Computed values

transition-state theory on r2SCAN+rVV10 predicts that the reaction Si-H* + Ru(PhEt)(Et-chd) → Si-Ru(Et-chd)(PhEt·H)* (Ru(PhEt)(Et-chd) = (1-ethyl-1,4-cyclohexadiene)(ethylbenzene)ruthenium) on α-cristobalite SiO₂(101) with a surface Si-H density of 4.9 nm⁻² (1.63 nm² slab cell, gas phase at 10 Pa) (remark: this method missed its lab check on sticking probabilities; a lower path may exist; the path runs on past a lower product; the product can fall back, so it assumes a further step that takes 1 s; with estimated vibrations) has a log10 of the net rate per site in s⁻¹, ignoring competing reactions (150 °C) of -20.1, a log10 of the net rate per site in s⁻¹, ignoring competing reactions (250 °C) of -18.8, a log10 of the net rate per site in s⁻¹, ignoring competing reactions (350 °C) of -18.0 and a log10 of the net rate per site in s⁻¹, ignoring competing reactions (450 °C) of -17.3.

transition-state theory on r2SCAN+rVV10 predicts that the reaction C5H13O2Si* + H2O → C5H14O3Si + H* at a full inhibitor layer of trimethoxy(propyl)silane (bound by Si(nPr)(OMe)3 → SiC5H13O2* + CH3O*; 1.7 per nm²) on pristine TiN(100) (1.78 nm² slab cell, gas phase at 10 Pa) (remark: this method missed its lab check on layers' densities and losses; its electronic state is in doubt; other bonds change too) has a log10 of the reverse rate constant in s⁻¹ (250 °C) of 2.8, a Arrhenius activation energy of desorption of the gaseous product (250 °C) of 1.25 eV, a log10 of the prefactor of desorption of the gaseous product in s⁻¹ (250 °C) of 21.2 and a log10 of the rate constant of desorption of the gaseous product in s⁻¹ (250 °C) of 9.2.

r2SCAN+rVV10 gives the reaction Ru(EtCp)2 → C14H17Ru* + H* (by C-H scission; Ru(EtCp)2 = bis(ethylcyclopentadienyl)ruthenium) at a full inhibitor layer of butylsilane (bound by SiH3(nBu) → SiC4H11* + ½ H2; 6.1 per nm²) on bare Cu(111) (1.48 nm² cell) (remark: not checked against measurements; a surface atom is drawn up, over an unknown barrier; from a constrained structure, not a true saddle) a transition-state energy (relative to the separated reactants) of 4.84 eV, an activation barrier (from the adsorbed state) of 5.30 eV and a shift of the transition-state energy by the inhibitor (inhibited less uninhibited surface, each at its best site) of 4.89 eV.

optB88-vdW//r2SCAN+rVV10 predicts that ZrCl4 adsorbed on a full inhibitor layer of aniline (bound by aniline + OH* → C6H6N* + H2O; 4.2 per nm²), less one molecule per cell, on a-HfO₂ (6.7 OH/nm²) (supercell area of 1.19 nm²) (remark: not checked against measurements; includes a rearrangement of the surface; one patch of a glass that a learned potential made) has a molecular adsorption energy (negative if bound) of -1.66 eV.

r2SCAN+rVV10 gives Mo(C6H6)2 adsorbed on a full inhibitor layer of butanethiol (bound by BuSH → C4H9S* + ½ H2; 6.1 per nm²), less one molecule per cell, on bare W(110) surface (supercell area of 1.48 nm²) (remark: not checked against measurements; a structure isn't fully relaxed; the reference layer relaxed to a lower form) a molecular adsorption energy (negative if bound) of -0.53 eV.

transition-state theory on optB88-vdW//r2SCAN+rVV10 predicts that the reaction C2F3O2* + H2 → CF3COOH + H* at a full inhibitor layer of CF3COOH (bound by CF3COOH → C2O2F3* + ½ H2; 6.3 per nm²) on bare Ru(0001) surface (1.57 nm² slab cell, gas phase at 10 Pa) (remark: r2SCAN+rVV10 missed its lab check on layers' densities and losses) has a Arrhenius activation energy of the reaction from the adsorbed state (250 °C) of 0.84 eV, a log10 of the rate constant of the reaction from the adsorbed state in s⁻¹ (250 °C) of 4.6, a log10 of the reverse rate constant in s⁻¹ (250 °C) of 8.1 and a log10 of the reaction probability per collision (250 °C) of -7.7.